Simulation summary

Calculations on a (110)-oriented film of AlFe3 (about 8 Å thick, with Ru for the outermost Fe) with DFT-r2SCAN yield a N(E) within ~0.2 eV of E_F of 0.803 states/eV per atom, a spin polarization P close to the Fermi level of -16.72 % and a largest atomic spin magnetic moment of 2.756 Bohr magnetons.